Calculated properties

* trigonal FePtSbO6 in P-31c: r2SCAN+U O-site Vzz -13.9 ×10²¹ V/m², EFG asymmetry (O) 0.31, size of the O NMR quadrupolar coupling CQ 8.61 MHz, highest-frequency O NQR line 2.53 MHz
* NaRhBi in P4/nmm: r²SCAN Bi-site Vzz -17.3 ×10²¹ V/m², EFG asymmetry (Bi) 0.00, size of the Bi NMR quadrupolar coupling CQ 177 MHz, highest-frequency Bi NQR line 29.4 MHz
* orthorhombic Ni5PtAl2 in Pbam: r²SCAN Al-site Vzz 0.38 ×10²¹ V/m², EFG asymmetry (Al) 0.59, size of the Al NMR quadrupolar coupling CQ 1.34 MHz, highest-frequency Al NQR line 0.378 MHz
* monoclinic La2Y2S3 in C2/m: r2SCAN+rVV10 La-site Vzz 1.60 ×10²¹ V/m², EFG asymmetry (La) 0.75, size of the La NMR quadrupolar coupling CQ 7.98 MHz, highest-frequency La NQR line 1.61 MHz, Y-site Vzz -2.04 ×10²¹ V/m², EFG asymmetry (Y) 0.39
* tetragonal YTiAsO in P4/nmm: r²SCAN As-site Vzz 1.62 ×10²¹ V/m², EFG asymmetry (As) 0.00, size of the As NMR quadrupolar coupling CQ 12.2 MHz, highest-frequency As NQR line 6.09 MHz, O-site Vzz 0.45 ×10²¹ V/m², EFG asymmetry (O) 0.00
* monoclinic AgNiTiS3 in P2_1/m: r²SCAN Ag-site Vzz 8.62 ×10²¹ V/m², EFG asymmetry (Ag) 0.19, Ni-site Vzz -4.26 ×10²¹ V/m², EFG asymmetry (Ni) 0.37, size of the Ni NMR quadrupolar coupling CQ 16.7 MHz, highest-frequency Ni NQR line 8.52 MHz
* RbCd2GaO4 in I-42m: r²SCAN Ga-site Vzz -1.30 ×10²¹ V/m², EFG asymmetry (Ga) 0.00, size of the Ga NMR quadrupolar coupling CQ 5.39 MHz, highest-frequency Ga NQR line 2.70 MHz, O-site Vzz -8.21 ×10²¹ V/m², EFG asymmetry (O) 0.13
* Ta2V3Ge in R-3m: r²SCAN Ta-site Vzz -10.4 ×10²¹ V/m², EFG asymmetry (Ta) 0.00, size of the Ta NMR quadrupolar coupling CQ 794 MHz, highest-frequency Ta NQR line 170 MHz, V-site Vzz 2.56 ×10²¹ V/m², EFG asymmetry (V) 0.32
* orthorhombic CaAuSn in Imm2: r²SCAN Sn-site Vzz 15.1 ×10²¹ V/m², EFG asymmetry (Sn) 0.02
* tetragonal Ca2PtAl4Ge2 in I4/mmm: r²SCAN Ca-site Vzz 0.56 ×10²¹ V/m², EFG asymmetry (Ca) 0.00, size of the Ca NMR quadrupolar coupling CQ 0.549 MHz, highest-frequency Ca NQR line 0.118 MHz, Al-site Vzz 3.47 ×10²¹ V/m², EFG asymmetry (Al) 0.85
* La4C2Cl5 in Immm: r2SCAN+rVV10 C-site Vzz -2.01 ×10²¹ V/m², EFG asymmetry (C) 0.24
* C20H32CoN6O12 in P-1: r2SCAN+rVV10 Co-site Vzz -16.9 ×10²¹ V/m², EFG asymmetry (Co) 0.64, size of the Co NMR quadrupolar coupling CQ 172 MHz, highest-frequency Co NQR line 35.3 MHz